Computed values

r²SCAN with HSE06 band edges run on β-Si3N4 (space group P6_3/m), Zn(Si), growth conditions chosen to minimise the dopant's formation energy, chemical potentials of -0.19 eV (Zn) and -1.6 eV (Si) referenced to the elements (remark: not checked against measurements) finished: formation energy with Fermi level at valence band top (charge 0) = 4.86 eV, formation energy with Fermi level at valence band top (charge -1) = 5.89 eV, formation energy with Fermi level at valence band top (charge -2) = 7.62 eV, formation energy with Fermi level in mid gap = 1.86 eV
r²SCAN with HSE06 band edges run on 3C-SiC (space group F-43m), Gd on C's site, in the growth that favours it most, with chemical potentials relative to the elements of -1.19 eV for Gd and 0 eV for C (remark: not converged with the cell's size; the defect may not keep this charge in a larger cell; an unsure finite-size correction; the guest's 4f shell is frozen; not checked against measurements) finished: formation energy with Fermi level at valence band top (charge +5) = 7.58 eV
r²SCAN with HSE06 band edges run on monoclinic ZrO2, S(O), 4e site, 3×Zr + 1×O coordination, d_avg = 2.21 Å, optimal growth limit for incorporation, with μ_S − μ_S(elemental) = -1.79 eV and μ_O − μ_O(elemental) = -4.63 eV (remark: an unsure finite-size correction; not checked against measurements) finished: formation energy with Fermi level at valence band top (charge +6) = -7.42 eV, formation energy with Fermi level at valence band top (charge +5) = -5.65 eV, formation energy with Fermi level at valence band top (charge +4) = -4.96 eV
r²SCAN with HSE06 band edges + a polaron self-interaction correction run on monoclinic HfO2 (space group P21/c), Mg on Hf's site, in the growth that favours it most, with chemical potentials relative to the elements of -4.85 eV for Mg and -9.21 eV for Hf (remark: not checked against measurements) finished: formation energy with Fermi level at valence band top (charge -1) = 4.35 eV